Computed values

PBEsol gives Ti diffusion within the Σ5 symmetric tilt grain boundary with (210) boundary plane and [001] tilt axis in fcc Rh (remark: the same calculation in r2SCAN missed its lab check) a segregation energy relative to the most stable site in bulk Rh (negative = favourable) of -0.08 eV.
RPBE predicts that C diffusion along the coherent interface of Rh(111) with Ru(0001) (matched at 1:1 surface cells, rotated by 0°, Ru strained by -0.6% and -0.6%) (remark: the same calculation in r2SCAN missed its lab check; an idealized interface) has a segregation energy relative to the most stable site in bulk Rh (negative = favourable) of -0.08 eV.